DFT results

1. amorphous InGaZnO4, O atom (bonded to 2 Ga and 1 Zn; 3.84 Å from the defect) at an O vacancy (charge 0; the missing O was bonded to 1 Ga and 2 Zn; nearest metals Zn at 1.6 Å, Ga at 1.7 Å, Zn at 1.8 Å, Zn at 2.7 Å and Zn at 3.3 Å): r²SCAN (remark: not checked against measurements; a learned potential made the glass; with the core hole its sign may differ) initial-state O 1s binding-energy shift (relative to its element's mean in the defect-free film) 0.22 eV, initial-state O 1s binding-energy shift (relative to the same atom without the defect) 0.02 eV